Simulation summary

Crystal  Symmetry  Case  Functional  Remark  Result  expt.
Cs2NaO9Ta3  P-3m1, trigonal  -  HSE06  -  calculated smallest direct gap 3.337 eV  -
NbSSb  Immm, orthorhombic  -  PET-MAD-S 1.6 (machine-learned potential)  without LO-TO splitting  highest zone-center phonon frequency 320 cm⁻¹  -
AgLiS  Cmme, orthorhombic  -  GGA-PBEsol  without LO-TO splitting  highest zone-center phonon frequency 387 cm⁻¹  -
YScInN3  I4mm  -  GGA-PBEsol  -  lowest optical phonon at the zone centre (negative if imaginary) 107.8 cm⁻¹  -
AlGaO8Sb2  P2, monoclinic  -1% isotropic strain within the (001) plane  r2SCAN+rVV10  -  energy relative to the unstrained cell 2.642 meV/atom; mean in-plane stress, positive in tension -4.219 GPa  -
InMgNO  Pmc21, orthorhombic  -  LDA  -  mean electron effective mass 0.14 electron masses  -
BaCaBiF  P4/nmm  -  PBEsol0  -  calculated band gap 2.3 eV  -
GaSnSe3  P-31m  -  rVV10  -  lowest optical phonon at the zone centre (negative if imaginary) 28.35 cm⁻¹  -
CuMoNi  P-6m2, hexagonal  -  LDA  -  density of states within about 0.2 eV of the Fermi level 0.375 states/eV per atom; mean Fermi velocity 4.779 10⁵ m/s  -
scheelite-type zirconium silicate  -  -  r²SCAN  -  density 5.147 g/cm³; mean distance to the nearest neighbour 1.732 Å; lattice constant a 4.739 Å; lattice constant c 10.53 Å; mean distance from the Si site to its 4 nearest neighbours 1.649 Å  density = 5.19 g/cm³ (scheelite type), a = 4.73, c = 10.48 Å (scheelite type)
Hf2Zr3Cu  P4/mmm  -  HSE06  -  density of states within about 0.2 eV of the Fermi level 0.829 states/eV per atom  -
PdPtSe4  P21/c, monoclinic  +4.5% isotropic strain within the (001) plane  r2SCAN+rVV10  -  lowest optical phonon at the zone centre (negative if imaginary) 23.65 cm⁻¹  -
Ba8P2PdPt  C2/m, monoclinic  -  r2SCAN+SOC  -  formation energy -0.8 eV per atom  -
CoCu10Pt  C2/m, monoclinic  -  MACE-MPA-0 (machine-learned potential)  -  lowest optical phonon at the zone centre (negative if imaginary) 82.84 cm⁻¹  -
MoNZr  Pmn21, orthorhombic  -  PET-OMAD-S (machine-learned potential)  -  bulk modulus 215 GPa  -
Ga2NAs  P3m1  +0.5% biaxial strain in the (11-20) plane  GGA-PBEsol  without LO-TO splitting  highest zone-center phonon frequency 600 cm⁻¹  -